ScAlSe2O6F2 [Pm] was studied in GGA-PBEsol, where its reciprocal of the direction-averaged inverse hole effective mass equals 2.102 m₀. Within r²SCAN, Na5LiO6 [No. 8] (remark: doubtful) is found to have a reciprocal of the direction-averaged inverse hole effective mass of 4.736 m₀.